We ran PBE on Heusler LiNi2Ge and found that its elastic shear modulus is 42 GPa and its Young's modulus E is 114 GPa.

When LiLuCl2 [P63/mmc] (spin polarisation off) is calculated with r2SCAN, the elastic shear modulus is 30 GPa and the Young's modulus E is 72 GPa.

When sodium tetrafluoroborate [I-42m] is calculated with r2SCAN, the elastic shear modulus is 15 GPa and the Young's modulus E is 38 GPa.

We ran r2SCAN on FeNiAs [P-62m] and found that its elastic shear modulus is 52 GPa and its Young's modulus E is 140 GPa.

When CaCrSiO5 [C2/c] is calculated with r2SCAN, the elastic shear modulus is 76 GPa and the Young's modulus E is 194 GPa.

When Hf2OS [P63/mmc] is calculated with PBE, the elastic shear modulus is 83.5 GPa and the Young's modulus E is 215 GPa.

When SmSiO2N [P4/mmm] is calculated with PBE, the elastic shear modulus is 166 GPa and the Young's modulus E is 403 GPa.

When Rb2IrO4 [I4/mmm] is calculated with r2SCAN, the elastic shear modulus is 34 GPa and the Young's modulus E is 87 GPa.

We ran r2SCAN on HfTaP [Pnma] and found that its elastic shear modulus is 109 GPa and its Young's modulus E is 276 GPa.

When Li2SnN2 [P-3m1] is calculated with r2SCAN, the elastic shear modulus is 98.1 GPa and the Young's modulus E is 234 GPa.

When Cs2Ti2O5 [C2/m] is calculated with r2SCAN, the elastic shear modulus is 31 GPa and the Young's modulus E is 79 GPa.

We ran r2SCAN on LuCo4B4 [P42/nmc] (spin polarisation off) and found that its elastic shear modulus is 104 GPa and its Young's modulus E is 275 GPa.